[G0W0@r2SCAN, before the exciton] trirutile Al2TeO6: one-shot GW bandgap before subtracting the exciton binding energy = 5.29 eV
[r2SCAN] AuGa2 contact on ZnS(110): interfacial energy = 0.707 J m-2